* VNiCoGa (space group F-43m), at the lattice parameters of VIrCoGa: N12 theoretical band gap 0.00 eV
* potassium gold(III) chloride (space group P2_1/c): GLLB-SC theoretical band gap 2.67 eV
* zinc-blende beryllium sulphide (space group F-43m), +1.5% biaxial strain parallel to (111), zero out-of-plane strain: WC theoretical band gap 2.91 eV [measured: unstrained BeS (F-43m): band gap 5.5 eV]
* ordered Hf2Fe2CuRhAl0.5In1.5 (space group Fmm2), biaxial ε∥ = +1%, (001) plane: HSE theoretical band gap 0.00 eV
* germanium carbide (space group R3m), at the lattice parameters of SiC: mBJ theoretical band gap 2.85 eV
* MgBeCd2Te4 (space group P3m1), at the lattice parameters of MgBeZn2Te4: HSE theoretical band gap 2.35 eV
* TiRuBi2O8 (space group Amm2): GGA-PBEsol theoretical band gap 0.00 eV
* Cr3WB4 (space group Pc), +2.4% biaxial strain in the (001) plane, other dimensions held: GGA-PBEsol theoretical band gap 0.00 eV
* CoSe2 (space group C2/m): WC theoretical band gap 0.00 eV [measured: CoSe2 (phase not stated): band gap 0 eV (a metal, no gap)]
* TiAu2Ga (space group P4/mmm): LDA (VWN) theoretical band gap 0.00 eV
* PbGe3Te4 (space group R3m): r²SCANh theoretical band gap 1.11 eV
* Mg2Ge3 (space group C2/m): optB86b-vdW theoretical band gap 0.00 eV